Simulation summary

crystal; space group; case; functional; result
Mo3S4Te2; No. 156; -; rev-vdW-DF2; formation energy from the elements -0.7 eV atom⁻¹
Pb2GeHgTe4; No. 65; -; GGA-PBEsol; volume 30 A^3/atom
BaIrSn; No. 129; -; PET-MAD-S 1.6 (machine-learned potential); "Voigt–Reuss–Hill shear modulus 21.31 GPa; modulus of elasticity (Hill average) 53.25 GPa; single-crystal elastic constant C11 85.42 GPa; single-crystal elastic constant C12 17.37 GPa; single-crystal elastic constant C13 23.67 GPa; single-crystal elastic constant C33 38.17 GPa"
CaMgGe; No. 189; +2.4% uniaxial strain along [0001]; LDA; "total energy per atom referenced to zero strain 3.648 meV atom⁻¹; longitudinal stress in uniaxial tension (+) or compression (−) 2.186 GPa"